Calculated properties

1. ZnTe/Hg<sub>0.4375</sub>Cd<sub>0.25</sub>Mg<sub>0.3125</sub>Se heterojunction on ZnTe(001): HSE06 + spin-orbit coupling electron barrier from ZnTe into Hg<sub>0.4375</sub>Cd<sub>0.25</sub>Mg<sub>0.3125</sub>Se -1.525 eV, hole barrier from ZnTe into Hg<sub>0.4375</sub>Cd<sub>0.25</sub>Mg<sub>0.3125</sub>Se 0.669 eV, theoretical E<sub>g</sub>(ZnTe) 1.989 eV, theoretical E<sub>g</sub>(Hg<sub>0.4375</sub>Cd<sub>0.25</sub>Mg<sub>0.3125</sub>Se) 1.133 eV
2. orthorhombic ScAlN<sub>2</sub>(100) [wurtzite (11-20)] covered by monoclinic MoO<sub>2</sub>(100): r2SCAN+rVV10 with HSE06 band edges (remark: this method failed a lab check: a barrier's change between two metals on one substrate) barrier height Φ<sub>Bn</sub> 2.55 eV, barrier height Φ<sub>Bp</sub> 1.66 eV
3. film of ZrNi on Si(110): r2SCAN with HSE06 band edges (remark: this method failed its lab check) barrier height Φ<sub>Bn</sub> 0.34 eV, barrier height Φ<sub>Bp</sub> 0.78 eV
4. AgInS2 [I-42d]: dielectric-dependent hybrid r2SCAN theoretical band-gap energy with spin-orbit effects included 1.78 eV; vs expt.: band gap = 1.9 eV (chalcopyrite, direct, at unspecified low temperature, electroreflectance)
5. WS2 on MoSeS: HSE06 with r2SCAN's spin-orbit shift theoretical E<sub>g</sub>(MoSeS) 1.938 eV, theoretical E<sub>g</sub>(WS<sub>2</sub>) 2.044 eV
6. film of trigonal Te(10-10) on cubic Ge(100): r2SCAN+rVV10 with HSE06 band edges hole barrier from Te into Ge -0.16 eV, electron barrier from Ge into Te -0.42 eV
7. I-42d CuAlTe2(110) on F-43m CdS(110): HSE06 hybrid DFT (remark: this method missed its lab check) electron barrier from CdS into CuAlTe<sub>2</sub> 1.62 eV
8. monoclinic TaAs<sub>2</sub>(100)/CsCl-type YbIn(110) junction: r2SCAN+rVV10 ideal work of separation 2.17 J m-2, shortest interatomic distance across the interface 2.66 angstrom, contact potential difference Φ(TaAs<sub>2</sub>) − Φ(YbIn) 1.41 eV
9. cubic TiC(100)/hexagonal GaN(10-10) junction: r2SCAN+rVV10 (remark: this method failed a lab check: work of separation) ideal work of separation 1.55 J m-2
10. Fm-3m Cu(110) on R3m RbIO3(11-20): r2SCAN+rVV10 shortest interatomic distance across the interface 1.96 angstrom, interface dipole 0.85 eV
11. a-Ga<sub>0.9</sub>Y<sub>0.1</sub>O<sub>1.29</sub>N<sub>0.14</sub>/GaN interface: r2SCAN with hybrid band edges (remark: a learned potential made the glass) hole barrier from GaN into Ga<sub>0.9</sub>Y<sub>0.1</sub>O<sub>1.29</sub>N<sub>0.14</sub> 0.757 eV
12. interfacial phosphorus impurity on silicon lattice sites, NiSi<sub>2</sub>(001) on Si(001), 1.69×10¹⁴ cm⁻²: HSE06 hybrid DFT (remark: an idealized interface; the same calculation in r2SCAN failed its lab check) E(Si site, interior of Si) − E(main interface site) 0.37 eV, energy at the substitutional site in the third Si atomic layer relative to the main interface site 0.00 eV, relative energy when substituting for Si in the first Si atomic layer (main interface site = 0) 0.12 eV, relative energy (Si site in bulk-like NiSi<sub>2</sub> vs. main interface site) 0.62 eV
13. Fm-3m TiN(100) on I41/amd Sn(101): r2SCAN+rVV10 ideal work of separation 0.98 J m-2, shortest interatomic distance across the interface 2.54 angstrom, contact potential difference Φ(TiN) − Φ(Sn) -1.36 eV
14. Fm-3m YSe(100) on Fm-3m LaP(100): r2SCAN+rVV10 (remark: this method failed a lab check: work of separation) ideal work of separation 0.77 J m-2
15. CuPd(110) on GeO2(100) (rutile structure): r2SCAN+rVV10 (remark: this method failed a lab check: a work of adhesion's change between two substrates) ideal work of separation 0.75 J m-2, adhesion work (no more than twice the surface energy of the metal) 0.75 J m-2, equilibrium wetting angle θ<sub>eq</sub> 128 deg
16. Cl as an interstitial at the interface of NiGe(101) on Ge(111), 0.9×10¹⁴ per cm²: r2SCAN meta-GGA (remark: another sort of site lies lower; the Fermi level reaches a band edge; an idealized interface; this method failed its lab check) n-type SBH modulation by the interfacial dopant, relative to the undoped contact 0.08 eV
17. film of ZrGa on InGaP<sub>2</sub>(001): r2SCAN meta-GGA interfacial energy -0.54 J m-2
18. tetragonal Ti<sub>3</sub>Ge(110)/monoclinic Lu<sub>2</sub>WO<sub>6</sub>(101) junction: r2SCAN+rVV10 (remark: this method failed a lab check: work of separation) ideal work of separation 2.70 J m-2
19. Pb(001)/TaN(10−11) (ε-TaN structure) interface: r2SCAN+rVV10 ideal work of separation 1.38 J m-2, adhesion work (no more than twice the surface energy of the metal) 0.93 J m-2, equilibrium wetting angle θ<sub>eq</sub> 0 deg, metal–substrate distance 1.96 angstrom
20. Mo2S3 on ZnO(0001): r2SCAN meta-GGA interfacial energy 1.13 J m-2
21. tetragonal InGaSb<sub>2</sub>(112) [zincblende (110)]/cubic Y<sub>2</sub>O<sub>3</sub>(110) junction: r2SCAN+rVV10 ideal work of separation 0.53 J m-2, shortest interatomic distance across the interface 1.87 angstrom, interface dipole 1.41 eV
22. film of hexagonal InGaO<sub>3</sub>(0001) on rhombohedral ScCl<sub>3</sub>(0001): r2SCAN+rVV10 with HSE06 band edges hole barrier from InGaO<sub>3</sub> into ScCl<sub>3</sub> -1.21 eV, electron barrier from ScCl<sub>3</sub> into InGaO<sub>3</sub> -3.06 eV
23. film of TaCr<sub>2</sub> on GaN(0001): r2SCAN with HSE06 band edges (remark: this method failed its lab check) barrier height Φ<sub>Bn</sub> 0.19 eV, barrier height Φ<sub>Bp</sub> 2.96 eV
24. film of tetragonal AgGaS<sub>2</sub>(103) on tetragonal CuAlSe<sub>2</sub>(103), lattice match 2: r2SCAN+rVV10 (remark: not checked against measurements) hole barrier from AgGaS<sub>2</sub> into CuAlSe<sub>2</sub> -0.71 eV, electron barrier from CuAlSe<sub>2</sub> into AgGaS<sub>2</sub> -0.66 eV
25. trigonal ZrSe<sub>2</sub>(0001)/rock-salt LiF(100) junction: r2SCAN+rVV10 ideal work of separation 0.23 J m-2, shortest interatomic distance across the interface 3.27 angstrom, interface dipole 0.23 eV
26. film of trigonal Li<sub>2</sub>CeP<sub>2</sub>(0001) on cubic GaAs(111)B: r2SCAN+rVV10 with HSE06 band edges hole barrier from Li<sub>2</sub>CeP<sub>2</sub> into GaAs -0.98 eV, electron barrier from GaAs into Li<sub>2</sub>CeP<sub>2</sub> -0.85 eV
27. Al(111)/Hf-terminated SrHfO<sub>3</sub>(010) (orthorhombic perovskite type) interface: r2SCAN+rVV10 metal–substrate distance 2.34 angstrom
28. interface between crystalline Ti and a-ZrO<sub>2</sub>, with 7 interfacial O atoms per nm²: r2SCAN meta-GGA (remark: a learned potential made the glass) vacuum work function of the electrode cleaved from the insulator 3.847 eV, work of separation with slabs frozen at the interface geometry 3.249 J m-2
29. Nb on In2AsP(001): r2SCAN with HSE06 band edges (remark: this method failed a lab check: a barrier's change between two contacts on one III–V crystal; this method failed a lab check: a barrier's change between two nitrides or other such compounds on Si or Ge) barrier height Φ<sub>Bn</sub> 0.03 eV, barrier height Φ<sub>Bp</sub> 0.72 eV
30. Ag(111)/CaF<sub>2</sub>(111) (fluorite type) interface: r2SCAN+rVV10 with HSE06 band edges barrier height Φ<sub>Bn</sub> 3.81 eV
31. Ge in place of Si at the interface of SiO2 on Si(110), abrupt model, 1.59×10¹⁴ per cm²: r2SCAN meta-GGA (remark: an idealized interface; this method failed its lab check) E(impurity at interface) − E(impurity in bulk Si) -0.05 eV, dopant-induced potential step at the SiO<sub>2</sub>/Si interface (positive when SiO<sub>2</sub> bands rise relative to Si) -0.02 eV
32. anti-Ruddlesden–Popper Ca<sub>4</sub>Bi<sub>2</sub>O(001)/cubic antiperovskite K<sub>3</sub>AuO(100) junction: r2SCAN+rVV10 shortest interatomic distance across the interface 2.09 angstrom